According to r2SCAN, CsCl-type OsAl(110) with 15.7 O atoms per nm², deposited at random and annealed (mean of 2 samples, 102 Å² surface cell) (remark: not checked against measurements; the bare face reconstructs in this cell) has a fraction of reflected electrons with conserved in-plane wavevector of 0.46 and an interband share of electron reflection of 0.44. According to transition-state theory on ωB97M-V//r2SCAN+rVV10 (no better than guessing on published processes), the initial uptake of tricarbonyl(2,3-dimethylbutadiene)ruthenium with no inhibitor on Si(100)-(2×1), with one H on each dimer atom versus methylated amorphous SiO2 (a model of SiOCH), with 2.8 Si-CH3 and 1.4 OH per nm² (p_precursor = 10 Pa) (remark: r2SCAN+rVV10 missed its lab check on sticking probabilities; first steps on ideal surfaces, not a film's selectivity; one patch of a glass that a learned potential made; the limits are for a further step that takes 1 s or no time; the slab may have a lower form; this approach missed its lab check on selectivity; uptake on SiOCH may be too low) has a lower bound for the base-10 logarithm of the ratio of uptake rates on H-passivated Si versus SiOCH at 250 °C of -1.5, a lower bound for the base-10 logarithm of the ratio of uptake rates on H-passivated Si versus SiOCH at 350 °C of -0.9, a log10 uptake rate ratio (H-terminated Si/SiOCH, 250 °C, upper bound) of 0.1 and a log10 uptake rate ratio (H-terminated Si/SiOCH, 350 °C, upper bound) of 1.9. At the HSE06 on r2SCAN+rVV10 geometries level, the 180° domain wall on (10-10) in wurtzite Al0.630Sc0.370N (the zigzag inversion boundary IDB*, one random arrangement of 216 sites) (remark: not checked against measurements) shows a domain wall energy per unit area of 152 mJ/m² and a mean energy barrier for one-step propagation of a planar domain wall of 308 mJ/m². According to harmonic transition-state theory on RPBE//rev-vdW-DF2, the decomposition Rh(CH₂CHCH₂)₃* → Rh(CH₂CHCH₂)₂(CH₂CCH₂)* + H* over MnP-structured RhSi (011), Si termination, axes b < a < c has a log10 of the rate constant of the forward reaction in s⁻¹ at 200 °C of 2.8, a log10 of the rate constant of the forward reaction in s⁻¹ at 300 °C of 4.7, a log10 of the rate constant of the forward reaction in s⁻¹ at 400 °C of 6.0, a base-10 logarithm of the per-site reverse rate constant in s⁻¹ at 300 °C and unit coverages of 2.6 and a log10 of the fraction of gas-phase collisions with the surface that lead to reaction at 300 °C of -11.9. At the r2SCAN level, an O atom (bonded to 1 Ga and 2 Zn; 2.72 Å from the defect) at interstitial H (charge -1; as H on metal; nearest metals Zn at 1.7 Å, Zn at 1.7 Å, In at 2.6 Å, Ga at 3.3 Å and Zn at 3.3 Å) in InGaZnO₄ with an amorphous structure (remark: not checked against measurements; a learned potential made the glass; usually not the lowest form at this charge; without the cell's charged background, about 0.2 eV higher per unit of positive charge; with the core hole its sign may differ) shows an initial-state O 1s core-level binding energy shift relative to the O average in the defect-free film of -0.41 eV and an initial-state O 1s core-level binding energy shift relative to the same atom in the defect-free structure of -0.23 eV. According to scalar-relativistic CCSD(T), a two-atom system of uncharged Ar and Kr in free space (lowest-lying state found, central collision (b = 0), energy in the centre-of-mass frame) (remark: the same calculation in r2SCAN missed its lab check on noble gases' repulsion below 80 eV) has a turning-point distance for a collision energy of 1000 eV of 0.537 Å. At the r2SCAN+rVV10 level, the short-circuited Pt/PbTiO₃/Pt heterostructure (tetragonal P4mm film, all layers (001)-oriented) (17 cation planes thick, ending in PbO, at -1% biaxial strain, fcc Pt strained to fit the film, abrupt single-domain model, at the interface that the polarization points toward) (remark: not checked against measurements) shows a number of contacts from film Pb to electrode Pt, normalized by interface area of 6.8 per nm², a closest Pb(film)···Pt(electrode) contact of 2.65 Å and an avg. contact length, film Pb to electrode Pt of 2.65 Å. At the LAK level, substitutional F at the O site in amorphous HfO₂ between two Pt(111) electrodes (4-fold Hf-coordinated site in a-HfO₂, 9.0 Å from the electrode's outermost plane at interface 1, 9.9×10¹³ cm⁻²) (remark: one site in one model; run without spin) shows a number of electrons the electrode gains from the defect, from Bader analysis of 0.48 and a charge state of the F atom by Bader charge partitioning of -0.83 e. According to r2SCAN+rVV10 on r2SCAN geometries, a single Mo interstitial in silicon-rich amorphous SiN:H with 13% H content (charge state +1, E_F at midgap, averaged over the lowest-energy site of each cell) (remark: not checked against measurements; the glass is a bond-switching model) has an E_sol vs. bulk Mo of 2.48 eV and an incorporation energy relative to an isolated Mo atom of -3.51 eV. At the scalar-relativistic r2SCAN level, a two-atom system of uncharged Y and Hg in free space (lowest electronic state obtained, classical binary collision, repulsive part of the potential only, mercury on yttrium at rest, incident energy in the lab frame) (remark: not checked against measurements) shows a S_n at 326 eV of 752 eV Å², a S_n at 977 eV of 1450 eV Å², a S_n at 3256 eV of 2780 eV Å² and a S_n at 9769 eV of 4600 eV Å². At the HSE06 level, a Zr atom occupying a Ga lattice site (ZrGa) in ordered Ga₀.₁₂₅Al₀.₈₇₅N (space group Cm) (ordered structure, atoms exchanged with the bulk elements) (remark: a lower state may be missing; a hybrid suits this metal reservoir poorly; not checked against measurements) shows an energy of defect formation with the Fermi level at the gap centre of -1.07 eV, a stable charge state q at midgap E_F of 1 e, a defect formation energy at the valence band maximum (q = +1) of -3.68 eV, a defect formation energy at the valence band maximum (q = 0) of 0.87 eV and a defect formation energy at the valence band maximum (q = -1) of 6.05 eV. According to harmonic transition-state theory on optB88-vdW//rev-vdW-DF2, COOH* → CO* + OH* on N/Ti-terminated TiN(100) (remark: the same calculation in rev-vdW-DF2 missed its lab check on barriers; the saddle is mainly another motion than the bond's breaking) has a log10 of the rate constant of the forward reaction in s⁻¹ at 200 °C of 8.8, a log10 of the rate constant of the forward reaction in s⁻¹ at 300 °C of 9.4, a log10 of the rate constant of the forward reaction in s⁻¹ at 400 °C of 9.9 and a base-10 logarithm of the per-site reverse rate constant in s⁻¹ at 300 °C and unit coverages of 2.9. At the r2SCAN-D4//ωB97X-D3(BJ) level, the gas-phase dissociative electron attachment e⁻ + RuCpEt(CO) → RuCpEt⁻ + CO (remark: not checked against measurements) shows a 0 K thermochemical limit for the reaction of 2.08 eV. At the rev-vdW-DF2 level, the reaction MoO(acac)2(OH)* + H* → MoO(acac)2* + H2O* on Mo(321) (acac: acetylacetonate) (remark: this method puts whole depositions too far uphill) shows a reaction energy E_rxn, non-interacting separate adsorbates of 0.84 eV. According to harmonic transition-state theory on RPBE//rev-vdW-DF2, AlHCl₂* → AlHCl* + Cl* on Al/Ir-terminated IrAl(110) has a log10 of the fraction of gas-phase collisions with the surface that lead to reaction at 300 °C of 0.0. At the r2SCAN level, RuAl (space group Pm3̄m) ([100] tensile test at a constant confining pressure of 4 GPa, other stresses relaxed, stress and strain measured from the hydrostatically compressed state) shows a ΔH at tensile strain ε = 15% of 175.7 meV atom⁻¹, a ΔH at tensile strain ε = 16.4% of 203.8 meV atom⁻¹, a ΔH at tensile strain ε = 17.5% of 227.0 meV atom⁻¹, a ΔH at tensile strain ε = 18.1% of 239.2 meV atom⁻¹, a ΔH at tensile strain ε = 18.8% of 251.1 meV atom⁻¹ and a ΔH at tensile strain ε = 20% of 273.6 meV atom⁻¹. At the optB88-vdW//r2SCAN+rVV10 level, the reaction O-[C6H11]* + Hf(NMe2)4 → O-Hf(NMe2)3* + [C6H11]NMe2 (Hf(NMe2)4 = tetrakis(dimethylamido)hafnium) at a full inhibitor layer of 3-hexyne (bound by hexyne + H* → C6H11*; 2.5 per nm²) on amorphous HfO₂ with 6.7 OH per 100 Å² of surface (in-plane cell area 1.19 nm²) (remark: not checked against measurements; one patch of a glass that a learned potential made; the separated products may be too high) shows a ΔE_r for non-interacting reactants going to non-interacting products of -0.54 eV. According to unimolecular rate theory on PBE0-D3(BJ), gaseous cyclo[CH(CH3)CH2CH2CH2CH2] (10 Pa in 100 Pa N₂) (remark: the same calculation in ωB97M-V missed its lab check on main-group rates; faster routes may be missing) has a common logarithm of the upper bound to the total one-step unimolecular thermal decomposition rate in s⁻¹ at 100 °C of -29.6, a common logarithm of the upper bound to the total one-step unimolecular thermal decomposition rate in s⁻¹ at 200 °C of -19.3, a common logarithm of the upper bound to the total one-step unimolecular thermal decomposition rate in s⁻¹ at 300 °C of -12.5, a common logarithm of the upper bound to the total one-step unimolecular thermal decomposition rate in s⁻¹ at 400 °C of -7.8 and a temperature where the upper bound to the summed rate of one-step unimolecular decomposition pathways equals 0.01 s⁻¹ of 585 °C. At the r2SCAN+rVV10 level, a lone rhodium adatom on Rh(110) (remark: this method missed its lab check on metal adatoms; functionals disagree on its spin; the slab's magnetism may be an artefact) shows an adatom adsorption energy, E_ads = E(slab+atom) − E(slab) − E(atom) of -5.165 eV. At the RPBE level, WSi₂ (space group I4/mmm) (C11b phase, sheared on the (110) plane in the [11̄1] direction with the other stresses relaxed, hydrostatic pressure fixed at 8 GPa, stress and strain measured from the hydrostatically loaded state) (remark: not checked against measurements) shows an ideal shear strength (ISS) taken as the first peak in true stress of 29.3 GPa and an engineering shear strain at peak shear stress of 24.5 %. According to B2GP-PLYP-D3(BJ)//ωB97X-D3(BJ), the gas-phase dissociative electron attachment e⁻ + Ru(CO)2 → Ru(CO)⁻ + CO (remark: not checked against measurements; spin-contaminated) has a 0 K thermochemical limit for the reaction of 1.01 eV. At the LAK + defect scattering theory level, interstitial Ti in TiSi2 (space group Cmcm) (having pushed one Si off its site) (remark: not checked against measurements; less reliable, as a host atom has left its site; another form may be the real one) shows an isotropic average of the dilute-limit defect resistivity per at.% of 63.4 μΩ cm per at.%. According to r2SCAN+rVV10 on rescaled PBEsol geometries, the solute W on the (100) surface of Cu (space group Fm-3m) (unreconstructed, with the step along [011], on the vicinal (9 -1 1) surface with terraces 11.4 Å wide, one W per 7.6 Å of step, relative to W in place of a top-layer Cu atom in the terrace's middle) (remark: not checked against measurements; a single point with large forces left, so relaxing it would change the energy; relaxed with another moment than this method's) has a site energy for substitution of a step-edge Cu atom of 0.27 eV, a site energy for substitution of a top-layer Cu atom at the foot of the step of -0.65 eV, a site energy as a step-attached adatom (extra Cu atom referenced to the bulk) of 0.91 eV and a relative energy of the adatom-on-terrace configuration (additional Cu atom taken at the bulk energy per atom) of 1.73 eV. At the rev-vdW-DF2 level, the (201) surface of CuAl (space group C2/m) (outer planes as cut: Al/Al/AlCu/Cu3 at depths of 0.0/0.7/0.8/1.5 Å, axes: 12.1 × 4.1 × 6.9 Å) (remark: not checked against measurements) shows a vacuum work function of 4.60 eV.